Within DFT (PBEsol), GaB3Sb2P2 (Cmm2) (remark: doubtful: the k-mesh, or the interpolation on it, may be too coarse) is found to have a shear modulus (VRH average) of 72.97 GPa, a Young's modulus (Voigt–Reuss–Hill average) of 178.3 GPa, a Poisson's ratio (Hill) of 0.222, a Vickers hardness (empirical model) of 11.02 GPa, a longitudinal wave speed cL in a polycrystal of 6.332 km s⁻¹ and a polycrystalline transverse sound velocity of 3.785 km s⁻¹. Within MACE-MPA-0 (machine-learned potential), Pd4Se3O (I-42m, tetragonal) is found to have a shear modulus (VRH average) of 14.23 GPa, a Young's modulus (Voigt–Reuss–Hill average) of 40.14 GPa, a highest Gamma-point phonon wavenumber of the calculated cell of 303.9 cm⁻¹, a ΔE_mix vs. P42/mmc PdO and P42/mmc PdSe of 88.21 meV atom⁻¹, a Poisson's ratio (Hill) of 0.411 and a longitudinal wave speed cL in a polycrystal of 3.564 km s⁻¹. Within SevenNet-l3i5 (machine-learned potential), Ga5AlP5N (Cm, monoclinic) is found to have a shear modulus (VRH average) of 39.11 GPa, a Young's modulus (Voigt–Reuss–Hill average) of 101.2 GPa, a highest Gamma-point phonon wavenumber of the calculated cell of 378.1 cm⁻¹, a ΔE_mix vs. Cm Ga5AlN6 and Cm Ga5AlP6 of 105.4 meV atom⁻¹, a Poisson's ratio (Hill) of 0.294 and a Vickers hardness (empirical model) of 5.905 GPa. Within PET-OMAD-S (machine-learned potential), Ga2AlAsNP (C2221, orthorhombic) is found to have a shear modulus (VRH average) of 58.47 GPa, a Young's modulus (Voigt–Reuss–Hill average) of 146.3 GPa, a highest Gamma-point phonon wavenumber of the calculated cell of 587.7 cm⁻¹, a ΔE_mix vs. I-4m2 Ga2AlAs2P and I-4m2 Ga2AlN2P of 42.17 meV atom⁻¹, a Poisson's ratio (Hill) of 0.251 and a Vickers hardness (empirical model) of 8.829 GPa. Within DFT (LDA), LaGe2NbO8 (I-4m2, tetragonal) is found to have a shear modulus (VRH average) of 65.41 GPa, a Young's modulus (Voigt–Reuss–Hill average) of 175.9 GPa, an elastic tensor component C11 of 332.8 GPa, an elastic tensor component C12 of 64.17 GPa, an elastic tensor component C13 of 127.5 GPa and an elastic tensor component C33 of 420.9 GPa. Ag2Cu2Al (R3m, rhombohedral) was studied in PET-MAD-S 1.6 (machine-learned potential), where its shear modulus (VRH average) equals 36.45 GPa, its Young's modulus (Voigt–Reuss–Hill average) equals 98.12 GPa, its elastic tensor component C11 equals 167.6 GPa, its elastic tensor component C12 equals 82.88 GPa, its elastic tensor component C13 equals 68.20 GPa and its elastic tensor component C33 equals 182.4 GPa. Within Stillinger-Weber (force field), Zn3CdTeSe3 (R3m) is found to have a shear modulus (VRH average) of 30.65 GPa, a Young's modulus (Voigt–Reuss–Hill average) of 79.50 GPa, a highest Gamma-point phonon wavenumber of the calculated cell of 315.8 cm⁻¹, a ΔE_mix vs. P-43m Zn3CdTe4 and P-43m Zn3CdSe4 of 17.32 meV atom⁻¹, a Poisson's ratio (Hill) of 0.297 and a longitudinal wave speed cL in a polycrystal of 4.393 km s⁻¹. Within SevenNet-0 (machine-learned potential), ScInAl2N4 (P2/m, monoclinic) is found to have a shear modulus (VRH average) of 107.3 GPa and a Young's modulus (Voigt–Reuss–Hill average) of 274.3 GPa. Within PET-MAD-S 1.6+D3(BJ) (machine-learned potential), Al3InGaAs5 (Pm, monoclinic) is found to have a shear modulus (VRH average) of 36.43 GPa, a Young's modulus (Voigt–Reuss–Hill average) of 92.40 GPa, a highest Gamma-point phonon wavenumber of the calculated cell of 388.0 cm⁻¹ and a ΔE_mix vs. R3m In4GaAs5 and R3m Al4GaAs5 of 6.650 meV atom⁻¹. In2AlGaO6 (R3, rhombohedral) was studied in SevenNet-0 (machine-learned potential), where its shear modulus (VRH average) equals 67.84 GPa, its Young's modulus (Voigt–Reuss–Hill average) equals 177.8 GPa, its highest Gamma-point phonon wavenumber of the calculated cell equals 626.1 cm⁻¹, its ΔE_mix vs. R3c InAlO3 and R3c InGaO3 equals 1.544 meV atom⁻¹, its Poisson's ratio (Hill) equals 0.310 and its longitudinal wave speed cL in a polycrystal equals 6.237 km s⁻¹. Mg4ZnO5 (C2/m, monoclinic) was studied in rigid-ion Morse (force field), where its shear modulus (VRH average) equals 103.0 GPa, its Young's modulus (Voigt–Reuss–Hill average) equals 257.8 GPa, its Poisson's ratio (Hill) equals 0.251, its longitudinal wave speed cL in a polycrystal equals 8.515 km s⁻¹, its polycrystalline transverse sound velocity equals 4.912 km s⁻¹ and its Debye temperature from elastic constants equals 768.5 K. Within MACE-MPA-0 (machine-learned potential), PdNi3Si4 (Pm) is found to have a shear modulus (VRH average) of 69.70 GPa and a Young's modulus (Voigt–Reuss–Hill average) of 182.4 GPa. Within rigid-ion Morse (force field), SnGeSi4O12 (C2, monoclinic) is found to have a shear modulus (VRH average) of 21.94 GPa, a Young's modulus (Voigt–Reuss–Hill average) of 51.55 GPa, a highest Gamma-point phonon wavenumber of the calculated cell of 1063 cm⁻¹, a Poisson's ratio (Hill) of 0.175, a longitudinal wave speed cL in a polycrystal of 4.150 km s⁻¹ and a polycrystalline transverse sound velocity of 2.606 km s⁻¹. Within PET-OMat-S (machine-learned potential), RuNiAl2 (P4/mmm, tetragonal) is found to have a shear modulus (VRH average) of 96.65 GPa, a Young's modulus (Voigt–Reuss–Hill average) of 243.8 GPa, an elastic tensor component C11 of 265.6 GPa, an elastic tensor component C12 of 124.4 GPa, an elastic tensor component C13 of 114.4 GPa and an elastic tensor component C33 of 296.9 GPa. Within PBEsol+D3(BJ)-ATM, In2Ga2SbP3 (Cmm2, orthorhombic) is found to have a shear modulus (VRH average) of 34.19 GPa, a Young's modulus (Voigt–Reuss–Hill average) of 88.22 GPa, a highest Gamma-point phonon wavenumber of the calculated cell of 330.7 cm⁻¹, a ΔE_mix vs. P-43m In4SbP3 and P-43m Ga4SbP3 of 19.53 meV atom⁻¹, a Poisson's ratio (Hill) of 0.290 and a Vickers hardness (empirical model) of 5.163 GPa. Within DFT (PBE), In3As2Sb (Cm) is found to have a shear modulus (VRH average) of 22.22 GPa, a Young's modulus (Voigt–Reuss–Hill average) of 56.95 GPa, a Poisson's ratio (Hill) of 0.281 and a Vickers hardness (empirical model) of 3.355 GPa. Within PET-OMat-S+D3(BJ) (machine-learned potential), InGa2Al2N5 (Cm, monoclinic) is found to have a shear modulus (VRH average) of 98.06 GPa, a Young's modulus (Voigt–Reuss–Hill average) of 247.3 GPa, a highest Gamma-point phonon wavenumber of the calculated cell of 717.1 cm⁻¹, a ΔE_mix vs. Cm Ga3Al2N5 and Cm In3Al2N5 of 13.47 meV atom⁻¹, a Poisson's ratio (Hill) of 0.261 and a Vickers hardness (empirical model) of 14.81 GPa. Within PET-MAD-S 1.6+D3(BJ) (machine-learned potential), In6Ga6As2PSb9 (P1, triclinic) is found to have a shear modulus (VRH average) of 26.75 GPa, a Young's modulus (Voigt–Reuss–Hill average) of 68.20 GPa, a highest Gamma-point phonon wavenumber of the calculated cell of 317.3 cm⁻¹, a ΔE_mix vs. Cm In2Ga2AsSb3 and Cm In2Ga2PSb3 of -0.018 meV atom⁻¹, a Poisson's ratio (Hill) of 0.275 and a Vickers hardness (empirical model) of 4.040 GPa. ScNbCo2Sb2 (R3m, rhombohedral) was studied in PET-OMat-S (machine-learned potential), where its shear modulus (VRH average) equals 76.22 GPa, its Young's modulus (Voigt–Reuss–Hill average) equals 192.6 GPa, its elastic tensor component C11 equals 235.4 GPa, its elastic tensor component C12 equals 83.66 GPa, its elastic tensor component C13 equals 90.36 GPa and its elastic tensor component C33 equals 221.7 GPa. Within MACE-MPA-0 (machine-learned potential), Mg2SnZn9O12 (P31m, trigonal) is found to have a shear modulus (VRH average) of 24.56 GPa, a Young's modulus (Voigt–Reuss–Hill average) of 68.68 GPa, a highest Gamma-point phonon wavenumber of the calculated cell of 539.2 cm⁻¹, a ΔE_mix vs. P3m1 MgZn3O4 and P3m1 SnZn3O4 of 20.52 meV atom⁻¹, a Poisson's ratio (Hill) of 0.399 and a longitudinal wave speed cL in a polycrystal of 5.346 km s⁻¹. SnSi2Ge3 (I-4m2, tetragonal) was studied in DFT (PBE), where its shear modulus (VRH average) equals 44.71 GPa, its Young's modulus (Voigt–Reuss–Hill average) equals 108.6 GPa, its elastic tensor component C11 equals 130.0 GPa, its elastic tensor component C12 equals 18.48 GPa, its elastic tensor component C13 equals 41.04 GPa and its elastic tensor component C33 equals 109.3 GPa. Within MACE-MPA-0+D3(BJ) (machine-learned potential), KNaBiNbO6 (F-43m) is found to have a shear modulus (VRH average) of 76.78 GPa, a Young's modulus (Voigt–Reuss–Hill average) of 194.3 GPa, a highest Gamma-point phonon wavenumber of the calculated cell of 808.1 cm⁻¹, a Poisson's ratio (Hill) of 0.265, a longitudinal wave speed cL in a polycrystal of 6.607 km s⁻¹ and a polycrystalline transverse sound velocity of 3.734 km s⁻¹. Within PET-OMat-S (machine-learned potential), Fe2CoPd (P4/mmm, tetragonal) is found to have a shear modulus (VRH average) of 58.58 GPa, a Young's modulus (Voigt–Reuss–Hill average) of 157.6 GPa, an elastic tensor component C11 of 229.0 GPa, an elastic tensor component C12 of 110.6 GPa, an elastic tensor component C13 of 158.5 GPa and an elastic tensor component C33 of 232.0 GPa. MgO (F-43m) was studied in PBEsol+D3(BJ), where its shear modulus (VRH average) equals 41.36 GPa, its Young's modulus (Voigt–Reuss–Hill average) equals 111.7 GPa, its elastic tensor component C11 equals 145.3 GPa, its elastic tensor component C12 equals 113.7 GPa and its elastic tensor component C44 equals 76.89 GPa. In experiments on MgO (Fm-3m), the shear modulus is 131 GPa. In experiments on MgO (cubic, Fm-3m), the Young's modulus is 320 GPa.